We ran DFT (PBEsol) on Siᵢ diffusion in alpha-alumina (space group R3̄c) (path: the lowest for long-range travel within one plane, charge 0) (remark: not checked against measurements) and found that its migration barrier is 1.80 eV, its migration volume (positive if pressure raises the barrier) is -4.6 Å³, its slope of the migration barrier with tensile biaxial strain in the (001) plane is -166 meV/%, its slope of the migration barrier with tensile strain under uniaxial stress along [100] (minimum over orientations) is -144 meV/% and its slope of the migration barrier with tensile strain under uniaxial stress along [100] (maximum over orientations) is 36 meV/%.
When Li diffusion via vacancies in cubic Rh (rhodium) (space group Fm3̄m) (occupying the Rh lattice site, associated with a missing Rh atom) is calculated with optB86b-vdW on r2SCAN geometries (remark: not checked against measurements), the migration barrier (in all three dimensions) is 1.62 eV, the top of the highest hop in which the guest moves (above the lowest guest-vacancy pair) is 0.52 eV and the solute-vacancy binding energy (positive if they attract) is 0.02 eV.
When Coᵢ diffusion in monoclinic hafnium oxide (space group P2₁/c) (path: the lowest for long-range travel along one line, charge +2) is calculated with HSE06 hybrid DFT (remark: a change of spin could lower the barrier; not checked against measurements), the migration barrier is 3.47 eV.
We ran r2SCAN meta-GGA on the Au–vacancy pair moving on the Ti sublattice in C54 titanium disilicide (path: the lowest for long-range travel along one line) (remark: not checked against measurements) and found that its migration barrier is 4.42 eV.
When Clᵢ diffusion in diamond (carbon) (path: the lowest for long-range travel, charge -1) is calculated with r2SCAN meta-GGA (remark: a change of spin could lower the barrier), the migration barrier is 2.36 eV.
We ran RPBE on r2SCAN geometries on Niᵢ diffusion in cubic CoSi₂ (cobalt disilicide) (space group Fm3̄m) (remark: not checked against measurements) and found that its migration barrier (in all three dimensions) is 2.63 eV and its solution energy at the highest saddle (against bulk Ni) is 1.96 eV.
We ran RPBE on r2SCAN geometries on Agᵢ diffusion in cubic Ta (tantalum) (space group Im3̄m) (remark: not checked against measurements; activation energies built on it missed their lab check) and found that its migration barrier (in all three dimensions) is 0.10 eV.
We ran DFT (PBEsol) on Nᵢ diffusion in MnP-type nickel monosilicide (path: the lowest for long-range travel along one line) (remark: not checked against measurements) and found that its migration barrier is 0.80 eV.
When diffusion of the Co vacancy along the coincidence interface of B20 CoSi(001) with N-terminated TiN(111) (lattices matched 6:15 by surface cells, in-plane rotation 0°, TiN lattice strained to fit by 1.5% and -2.4%) is calculated with r2SCAN meta-GGA (remark: this method missed its lab check; an idealized interface; the host has moments that may be an artifact; not relaxed in its magnetic state; the interface was relaxed in a higher electronic state), the migration barrier (along [100]) is 2.06 eV and the migration barrier (along [010]) is 2.42 eV.
We ran RPBE on the Al vacancy on CsCl-structured ScAl(111) with Sc termination (ideal bulk truncation, energetically most favorable termination) (remark: the same calculation in r2SCAN missed its lab check on pure metals' adatoms; this ideal face wouldn't be stable in equilibrium) and found that its migration barrier is 1.42 eV and its activation energy of diffusion, formation plus migration (stoichiometric crystal at 300 °C) is 2.45 eV.
We ran DFT (PBEsol) on Laᵢ diffusion in GaAs (gallium arsenide) (path: the lowest for long-range travel, charge +3) and found that its migration barrier is 1.43 eV.
When Cᵢ diffusion in MgO (magnesium oxide) (path: the lowest for long-range travel, charge +4) is calculated with HSE06 hybrid DFT (remark: not checked against measurements), the migration barrier is 2.73 eV, the migration volume (positive if pressure raises the barrier) is 5.0 Å³, the slope of the migration barrier with tensile biaxial strain in the (001) plane (minimum over orientations) is -294 meV/%, the slope of the migration barrier with tensile biaxial strain in the (001) plane (maximum over orientations) is 41 meV/%, the slope of the migration barrier with tensile strain under uniaxial stress along [110] (minimum over orientations) is -211 meV/% and the slope of the migration barrier with tensile strain under uniaxial stress along [110] (maximum over orientations) is 24 meV/%.
When an iridium vacancy on the (331) face of fcc iridium (extended 180-site supercell, bulk-truncated surface) is calculated with DFT (PBEsol) (remark: the same calculation in r2SCAN missed its lab check on pure metals' adatoms), the migration barrier (along [-110]) is 2.01 eV and the migration barrier (across [-110]) is 2.30 eV.
When Coᵢ diffusion in tetragonal Ti₂N (dititanium nitride) (space group P4₂/mnm) is calculated with r2SCAN meta-GGA (remark: not checked against measurements), the migration barrier (along [001]) is 0.41 eV, the migration barrier (in all three dimensions) is 2.34 eV and the solution energy at the highest saddle (against bulk Co) is 3.43 eV.
When the W adatom on the bcc W(110) surface (extended 126-site supercell, bulk-truncated surface) is calculated with DFT (PBEsol) (remark: the same calculation in r2SCAN missed its lab check), the migration barrier (along [001]) is 0.94 eV and the migration barrier (across [001]) is 0.94 eV.
We ran DFT (PBEsol) on diffusion of V_Rh along the Σ3 (112) symmetric tilt grain boundary with a [11̄0] tilt axis in CsCl-type RhAl (remark: not checked against measurements) and found that its migration barrier (along [1-10]) is 2.92 eV, its migration barrier (along [11-1]) is 3.55 eV, its migration barrier in the easiest direction minus the bulk's is -0.66 eV and its migration barrier in the easiest direction minus the bulk's, plus the segregation energy is -0.79 eV.
We ran DFT (PBEsol) on the Al adatom on Al/Y-terminated C15 Al2Y(110) (ideal bulk truncation, energetically most favorable termination) (remark: the same calculation in r2SCAN missed its lab check on pure metals' adatoms; this ideal face wouldn't be stable in equilibrium) and found that its migration barrier (along [-110]) is 1.53 eV.
We ran RPBE on the W adatom on Si-terminated W5Si3-type W5Si3(110) (surface reconstructed within the as-cleaved cell, lowest-energy structure found) (remark: the same calculation in r2SCAN missed its lab check on pure metals' adatoms) and found that its migration barrier (along [001]) is 1.15 eV, its activation energy of diffusion, formation plus migration (along [001], stoichiometric crystal at 300 °C) is 3.00 eV, its migration barrier counted from the lowest metastable state on its path (along [001]) is 0.82 eV, its migration barrier (across [001]) is 1.45 eV and its activation energy of diffusion, formation plus migration (across [001], stoichiometric crystal at 300 °C) is 3.30 eV.
We ran RPBE on Pd on Si's site paired with one Si vacancy in Pd2Si (space group P-62m) (remark: the same calculation in r2SCAN missed its lab check on diffusion in compounds; may not be converged with the cell's size; the crystal distorts easily, so it may depend on the cell) and found that its migration barrier (along c) is 0.30 eV and its activation energy of diffusion, formation plus migration (along c, stoichiometric crystal at 300 °C) is 3.01 eV.
When an Alᵢ center in tetragonal Al₃Nb (niobium trialuminide) (space group I4/mmm) (TiAl3 prototype, Pearson symbol tI8) is calculated with RPBE (remark: the same calculation in r2SCAN missed its lab check on diffusion in compounds), the migration barrier (in the basal plane) is 1.04 eV, the activation energy of diffusion, formation plus migration (in the basal plane, stoichiometric crystal at 300 °C) is 4.67 eV, the migration barrier (along c) is 1.53 eV and the activation energy of diffusion, formation plus migration (along c, stoichiometric crystal at 300 °C) is 5.17 eV.
When Liᵢ diffusion in alpha-quartz silica (path: the lowest for long-range travel along one line, charge +1) is calculated with r2SCAN meta-GGA (remark: not checked against measurements), the migration barrier is 0.13 eV, the migration volume (positive if pressure raises the barrier) is -0.3 Å³, the slope of the migration barrier with tensile biaxial strain in the (001) plane is -5 meV/%, the slope of the migration barrier with tensile strain under uniaxial stress along [100] (minimum over orientations) is -10 meV/% and the slope of the migration barrier with tensile strain under uniaxial stress along [100] (maximum over orientations) is 14 meV/%.
We ran RPBE on Al on Zr's site paired with one Zr vacancy in Al3Zr (space group I4/mmm) (D023 structure) (remark: the same calculation in r2SCAN missed its lab check on diffusion in compounds; a lower path may exist) and found that its migration barrier (in the basal plane) is 3.11 eV, its activation energy of diffusion, formation plus migration (in the basal plane, stoichiometric crystal at 300 °C) is 6.29 eV, its migration barrier (along c) is 4.61 eV and its activation energy of diffusion, formation plus migration (along c, stoichiometric crystal at 300 °C) is 7.78 eV.
We ran RPBE on an Alᵢ center in orthorhombic Al-Re compound Al₆Re (space group Cmcm) (remark: the same calculation in r2SCAN missed its lab check on diffusion in compounds) and found that its migration barrier (along a) is 0.52 eV, its activation energy of diffusion, formation plus migration (along a, stoichiometric crystal at 300 °C) is 1.90 eV, its migration barrier (along b) is 0.52 eV, its activation energy of diffusion, formation plus migration (along b, stoichiometric crystal at 300 °C) is 1.90 eV, its migration barrier (along c) is 0.35 eV and its activation energy of diffusion, formation plus migration (along c, stoichiometric crystal at 300 °C) is 1.74 eV.
We ran r2SCAN meta-GGA on Bᵢ diffusion in argutite (germanium dioxide) (path: the lowest for long-range travel along one line, charge +3) (remark: not checked against measurements) and found that its migration barrier is 1.05 eV, its migration volume (positive if pressure raises the barrier) is 1.9 Å³, its slope of the migration barrier with tensile biaxial strain in the (001) plane is -96 meV/%, its slope of the migration barrier with tensile strain under uniaxial stress along [100] (minimum over orientations) is -71 meV/% and its slope of the migration barrier with tensile strain under uniaxial stress along [100] (maximum over orientations) is 20 meV/%.